{"formula": "Pt3B", "sg": "P6322", "xc": "r2SCAN", "density [g/cm³]": 18.13, "energy above competing phases [meV/atom]": 51, "cohesive energy [eV/atom]": 5.99, "states at Fermi level [per eV per atom]": 0.32}
{"formula": "NaBa3IrO6 (sodium barium iridium oxide)", "sg": "R-3c", "xc": "r2SCAN", "magnetic moment [μB per atom]": 0.0}
{"formula": "BiAs3 (bismuth arsenide)", "sg": "R-3m", "xc": "r2SCAN", "magnetic moment [μB per atom]": 0.0}
{"formula": "Th2PI2", "sg": "P-3m1", "xc": "r2SCAN+D4", "density [g/cm³]": 7.44, "energy above competing phases [meV/atom]": -91, "states at Fermi level [per eV per atom]": 0.49}
{"formula": "RhZn8Si7Sb16", "sg": "I-4", "xc": "PBEsol", "shear modulus [GPa]": 23, "Young's modulus [GPa]": 62}
{"formula": "A15 V3As", "sg": "Pm-3n", "xc": "r2SCAN", "density [g/cm³]": 7.26, "energy above competing phases [meV/atom]": -96, "cohesive energy [eV/atom]": 4.75, "states at Fermi level [per eV per atom]": 0.40}
{"formula": "MgAl2Ge2", "sg": "P-3m1", "xc": "r2SCAN", "volume [Å³ per atom]": 20}
{"formula": "SbAsSe3", "sg": "P21/c", "case": "(010) surface", "xc": "HSE06, as a correction to r2SCAN+rVV10", "ionisation energy by HSE06 at the most stable face [eV]": 5.24, "electron affinity by HSE06 [eV]": 3.90}
{"formula": "Li2CoSnO4", "sg": "P2/m", "xc": "r2SCAN+U", "formation energy [eV per atom]": -1.9}
{"formula": "YTe2 (yttrium telluride)", "sg": "C2/m", "xc": "r2SCAN", "density [g/cm³]": 5.64, "energy above competing phases [meV/atom]": 58, "cohesive energy [eV/atom]": 4.25}
{"formula": "MgCd2Se2S", "sg": "Cmc21", "case": "native cadmium interstitial", "xc": "r2SCAN+rVV10", "binding energy of one added Cd atom [eV]": -2.32, "volume that one added Cd atom takes up [Å³]": 23.8, "change of the cell's net moment with one Cd atom added [μB]": 0.00}
{"formula": "K2NaFeO3 (potassium sodium iron oxide)", "sg": "Cmme", "xc": "r2SCAN", "density [g/cm³]": 3.02, "energy above competing phases [meV/atom]": -10, "cohesive energy [eV/atom]": 3.95}
{"formula": "Na2TiBr6 (sodium titanium bromide)", "sg": "R-3", "xc": "HSE06+D3", "volume [Å³ per atom]": 27}
{"formula": "Sr3NiZn2", "sg": "Pnma", "xc": "r2SCAN+rVV10", "remark": "the magnetic order is undecided", "largest atomic moment [μB]": 0.07, "magnetisation [T]": 0.02, "size of the spin polarisation at Fermi level [%]": 2}
{"formula": "Tl2GeS3", "sg": "P-1", "xc": "r2SCAN", "electronic permittivity by r2SCAN": 6.29}
{"formula": "Hf3SnO8 (hafnium tin oxide)", "sg": "P-1", "xc": "HSE06", "formation energy [eV per atom]": -3.1}